First-principles data

## interstitial O in amorphous In-Ga oxide (In:Ga = 1:5), at a site where it rests at charge 0 as a peroxide ion, with O bonded to Ga at 1.91 Å, Ga at 2.04 Å, and O bonded to Ga at 2.08 Å, Ga at 2.21 Å, Fermi level at the conduction band minimum, against ½O2
HSE06 results
remark: a learned potential made the glass; not checked against measurements, and a related check on crystals missed; one site in one model; includes a lasting rearrangement of the glass
E$_f$ (q = 0): 0.69 eV
E$_f$ (q = -2): -1.74 eV